DFT results

At the HSE06 level, NiNbP2 (space group P63/mmc) (on the lattice of NiMoP2) shows a DOS within ~0.2 eV of E_F of 0.290 states/eV per atom.
At the optB88-vdW level, In3Al2P2Bi3 (space group R3m) (constrained to the In3Al2P2Sb3 lattice) shows a DOS within ~0.2 eV of E_F of 0.129 states/eV per atom.
At the OFR2 level, CaLa2Ga3 (space group P4/mmm) shows a DOS within ~0.2 eV of E_F of 0.725 states/eV per atom.
According to vdW-DF3-opt2, Ti2Pt2Ni2InAl (space group P-4m2) has a DOS within ~0.2 eV of E_F of 0.802 states/eV per atom.
At the r2SCAN level, Ti2Te (space group P6_3/mmc) shows a DOS within ~0.2 eV of E_F of 0.717 states/eV per atom.
According to r2SCAN, SrMgPtGe2 (space group I-4m2) has a DOS within ~0.2 eV of E_F of 0.312 states/eV per atom.
At the N12 level, Nb2W3Mo4 (space group P-3m1) shows a DOS within ~0.2 eV of E_F of 0.477 states/eV per atom.
According to r2SCAN, TiMo2RuN4 (space group P-3m1) has a DOS within ~0.2 eV of E_F of 0.648 states/eV per atom.
According to PBEsol, MgNb2B6 (space group P6/mmm) has a DOS within ~0.2 eV of E_F of 0.160 states/eV per atom, a polycrystalline shear modulus in the Voigt-Reuss-Hill approximation of 236.3 GPa, an E_VRH of 541.1 GPa, an elastic stiffness constant C11 of 609.5 GPa, an elastic stiffness constant C12 of 79.16 GPa and an elastic stiffness constant C13 of 114.0 GPa.
At the BLYP level, Ni2AgSn2 (space group P3m1) shows a DOS within ~0.2 eV of E_F of 0.413 states/eV per atom.
At the PBEsol level, NiSi2 (space group Fm-3m) (+2.25% biaxial strain in the (110) plane, other dimensions held) shows a DOS within ~0.2 eV of E_F of 0.311 states/eV per atom, an average Fermi velocity of 6.751 10⁵ m/s, a strain energy of 13.54 meV per atom and a mean biaxial stress (tension positive) of 7.091 GPa.
According to PBEsol, Sr2PdZnN (space group P4/mmm) has a DOS within ~0.2 eV of E_F of 0.351 states/eV per atom, a polycrystalline shear modulus in the Voigt-Reuss-Hill approximation of 34.67 GPa, an E_VRH of 87.38 GPa, an elastic stiffness constant C11 of 109.9 GPa, an elastic stiffness constant C12 of 26.40 GPa and an elastic stiffness constant C13 of 34.73 GPa.